First-principles data

When ordered CuIn0.5Ga0.5O2 (space group C2/m, monoclinic) (at 2.5 GPa) is calculated with PBE0, the theoretical min. direct gap is 2.989 eV.